Task: estimate the r²SCAN+rVV10 result for Ba2Th2SbAs3 (R-3m).
Answer: shear modulus G 35 GPa and modulus of elasticity in tension 88 GPa

Q: What does r2SCAN give for orthorhombic Sr4LiSiS4 (No. 50)?
A: The atomic volume is 26 Å³/atom.

Q: What does r2SCAN give for trigonal Pb3Rh8Sc6 (No. 164)?
A: The E_f is -0.8 eV/atom.

Task: estimate the r²SCAN+rVV10 result for triclinic TcSnBe8Hg30Se40(100) (No. 1).
Answer: surface energy σ 0.4 J/m²